When SrScNpO6 in No. 163 is calculated with r2SCAN shifted to the HSE06 gap, the onset of direct absorption at 1 per μm is 3.26 eV, the calculated onset above band gap is 0.13 eV, the onset of direct absorption at 10 per μm is 4.16 eV, the direct absorption at 589 nm is 0.00 per μm and the efficiency of an ideal solar cell 0.5 μm thick by direct absorption is 2.0 %.